Task: estimate the detailed balance with unit sticking on r2SCAN+rVV10//rev-vdW-DF2 result for HCHO adsorbed on Mo(321) (remark: the same calculation in rev-vdW-DF2 missed its lab check on binding energies).
Answer: log10(k_d/s⁻¹) for desorption at 200 °C -12.5, log10(k_d/s⁻¹) for desorption at 300 °C -7.4 and log10(k_d/s⁻¹) for desorption at 400 °C -3.8

Task: estimate the detailed balance with unit sticking on optB88-vdW//rev-vdW-DF2 result for HCN adsorbed on Ru(10-11) (remark: the same calculation in rev-vdW-DF2 missed its lab check on binding energies).
Answer: log10(k_d/s⁻¹) for desorption at 200 °C -7.2, log10(k_d/s⁻¹) for desorption at 300 °C -3.0 and log10(k_d/s⁻¹) for desorption at 400 °C 0.0

Q: What does detailed balance with unit sticking on optB88-vdW//rev-vdW-DF2 give for C2H4 adsorbed on tetragonal MoSi2(110) with mixed Mo/Si termination (remark: the same calculation in rev-vdW-DF2 missed its lab check on binding energies)?
A: The log10(k_d/s⁻¹) for desorption at 200 °C is 5.4, the log10(k_d/s⁻¹) for desorption at 300 °C is 7.5 and the log10(k_d/s⁻¹) for desorption at 400 °C is 9.0.